Calculated properties

- NiRu2Be2Ge in P-3m1: phonons alone in r2SCAN, at 300 K r2SCAN electron mean free path at 300 K 9.7 nm